First-principles data

r2SCAN meta-GGA run on Fe4IrCoGe2 in #115, As atom occupying a Ge lattice site (As_Ge), 1 in 8 finished: ΔE_sub = 0.49 eV
GGA-PBEsol run on In4GaAl3Sb8 in #160, Pb atom occupying an In lattice site (Pb_In) (site 1 of 2), 1 in 8 finished: ΔE_sub = 0.91 eV
GGA-PBEsol run on Ti2V5W5 in P3m1, Mn substituting for V (next to 2 Ti, 3 V and 9 W), 1 in 15 finished: ΔE_sub = -0.21 eV
MACE-MPA-0 (machine-learned potential) run on Hf2PdCu in #123, Zr atom occupying a Hf lattice site (Zr_Hf), 1 in 16 finished: ΔE_sub = 0.01 eV
GGA-PBEsol run on ZnInGeAs3 in #8, Ga atom occupying a Zn lattice site (Ga_Zn), 1 in 6 finished: ΔE_sub = 0.00 eV
HSE06 hybrid DFT run on Cd7Se3Te4 in #160, Br atom occupying a Te lattice site (Br_Te) (site 1 of 4), 1 in 12 (remark: doubtful: it includes the strain energy of another functional's geometry) finished: ΔE_sub = 0.52 eV
BEEF-vdW run on BaCoSO in #11, Cl atom occupying a S lattice site (Cl_S), 1 in 8 (remark: doubtful: it includes the strain energy of another functional's geometry) finished: ΔE_sub = 0.13 eV
TPSS run on TiOsRuSi in F-43m, B substituting for Si, 1 in 8 (remark: doubtful: it includes the strain energy of another functional's geometry) finished: ΔE_sub = 2.88 eV
HSE06 hybrid DFT run on Nb3B2 in #127, Sn atom occupying a Nb lattice site (Sn_Nb) (6-fold site), 1 in 18 finished: ΔE_sub = 4.33 eV
rVV10 run on In8TeS2Se5 in #156, P atom occupying a S lattice site (P_S) (site 1 of 2), 1 in 6 finished: ΔE_sub = 1.66 eV
r2SCAN meta-GGA run on Hf2Nb2In in #139, Zn atom occupying an In lattice site (Zn_In), 1 in 5 finished: ΔE_sub = 0.25 eV
MACE-MPA-0 (machine-learned potential) run on VPd3Au12 in P4/mmm, Co substituting for Pd (site 2 of 2), 1 in 6 finished: ΔE_sub = 1.32 eV
SG4 run on MoCu3Te4 in #215, Se atom occupying a Te lattice site (Se_Te), 1 in 16 finished: ΔE_sub = -0.39 eV
GGA-PBEsol run on Sr4SbP2 in I-42d, Ge substituting for Sb, 1 in 4 finished: ΔE_sub = 1.41 eV
PET-OMat-S (machine-learned potential) run on Nb2Mo2S5Se3 in #1, P atom occupying a Se lattice site (P_Se) (site 1 of 3), 1 in 6 (remark: doubtful: it includes the strain energy of another functional's geometry) finished: ΔE_sub = 1.45 eV
MS-PBEl run on Nb6CN5 in #187, Bi atom occupying a Nb lattice site (Bi_Nb) (site 1 of 3), 1 in 24 (remark: doubtful: it includes the strain energy of another functional's geometry) finished: ΔE_sub = 6.43 eV
r2SCAN-L run on VWGeSi3 in #38, Mo atom occupying a W lattice site (Mo_W), 1 in 6 (remark: doubtful: it includes the strain energy of another functional's geometry) finished: ΔE_sub = -0.44 eV
DFT-LDA run on Zr2Ta4C5Si in #6, Mn atom occupying a Ta lattice site (Mn_Ta) (6-fold site), 1 in 8 (remark: doubtful: it includes the strain energy of another functional's geometry) finished: ΔE_sub = 3.58 eV
HSE06 hybrid DFT run on Ba2VN3 in #63, C atom occupying a N lattice site (C_N) (6-fold site), 1 in 18 (remark: doubtful: it includes the strain energy of another functional's geometry) finished: ΔE_sub = 3.16 eV
HSE06 hybrid DFT run on Zr4GaC2 in #63, Hf atom occupying a Zr lattice site (Hf_Zr) (4-fold site), 1 in 24 finished: ΔE_sub = 0.12 eV
GGA-PBEsol run on Ba2Bi2O7 in #74, Ge atom occupying a Bi lattice site (Ge_Bi) (site 1 of 2), 1 in 8 finished: ΔE_sub = -0.32 eV
DFT-LDA run on Hf2ZrS4Se2 in P1, Ti substituting for Zr, 1 in 4 (remark: doubtful: it includes the strain energy of another functional's geometry) finished: ΔE_sub = 0.74 eV
r2SCAN meta-GGA run on Sr2Ga3 in #15, Al atom occupying a Ga lattice site (Al_Ga) (site 3 of 3), 1 in 18 finished: ΔE_sub = 0.53 eV
GGA-PBEsol run on CaNi4Si6 in I-42m, Sn substituting for Si (8-fold site), 1 in 18 finished: ΔE_sub = 0.70 eV